{"formula": "CuNb3O8", "sg": "P2_1/c, no. 14", "case": "(101) surface plane", "xc": "HSE06, as a correction to r2SCAN+rVV10", "ionization energy (HSE06) [eV]": 6.52, "E_vac − E_C (HSE06) [eV]": 4.77}
{"formula": "MgHg2S3", "sg": "Imm2, no. 44", "case": "hydrogen at an interstitial site", "xc": "a hydrogen-like model (on r2SCAN+rVV10's band mass)", "remark": "a hydrogen-like estimate", "trap depth of the deepest defect level, relative to the nearest band edge [eV]": 0.01, "defect donor level below the conduction band edge [eV]": 0.01}